Calculated properties

We ran DFT-PBEsol on diffusion of interstitial boron in α-quartz germania (path: the lowest for long-range travel along one line, charge +3) (remark: depends on the cell's size; a rival form or path lies close; not checked against measurements) and found that its migration volume (positive if pressure raises the barrier) is -5.4 Å³, its slope of the migration barrier with tensile biaxial strain in the (001) plane is 56 meV/%, its slope of the migration barrier with tensile strain under uniaxial stress along [100] (minimum over orientations) is 0 meV/% and its slope of the migration barrier with tensile strain under uniaxial stress along [100] (maximum over orientations) is 46 meV/%.

When diffusion of interstitial antimony in gallium arsenide (path: the lowest for long-range travel, charge +1) is calculated with DFT-r2SCAN (remark: a rival form or path lies close; this method missed its lab check), the migration volume (positive if pressure raises the barrier) is -3.2 Å³, the slope of the migration barrier with tensile biaxial strain in the (001) plane (minimum over orientations) is 13 meV/%, the slope of the migration barrier with tensile biaxial strain in the (001) plane (maximum over orientations) is 22 meV/%, the slope of the migration barrier with tensile strain under uniaxial stress along [110] (minimum over orientations) is -48 meV/% and the slope of the migration barrier with tensile strain under uniaxial stress along [110] (maximum over orientations) is 69 meV/%.